DFT results

Formula, Space group, System, Method, Result, experiment
tetragonal scheelite BiVO4, -, uniaxial strain ∥ [001]: -1%, GW (G0W0 from r2SCAN), calculated band gap Eg 3.4 eV, -
MgBeZn2S4, R3m, -, GGA-PBEsol, V/N 19 A^3/atom, -
rhombohedral Cd3MgSTe3, "R3m, No. 160", -, HSE, calculated direct band gap 1.347 eV, -
KAlO2, P63/mmc, -, r²SCAN, ΔHf -2.6 eV per atom, KAlO2 (Pbca): formation enthalpy -2.956 eV/atom (298 K)
trigonal In2GaAlSb4, "P3m1, No. 156", -, r²SCAN, density ρ 5.253 g/cm3; average nearest-neighbor distance 2.726 Å; a 4.477 Å; unit-cell parameter c 14.81 Å; average nearest-neighbor distance at the 4-coordinate Sb site 2.755 Å, -
MgInAlO4, R3m, -, GGA-PBEsol, mh* (harmonic average over directions) 2.549 m₀; arithmetic mean of the Voigt and Reuss shear moduli 67.20 GPa; aggregate Young's modulus Y (VRH) 177.8 GPa; elastic constant C11 255.3 GPa; elastic constant C12 132.7 GPa, -
CaPbF6, Fm-3m, at 4 GPa, BLYP, V/N 20 A^3/atom, -
monoclinic Mg2Hf2GeO8, "C2, No. 5", -, r2SCAN+D3(BJ)-ATM, ΔHf -3.0 eV per atom, -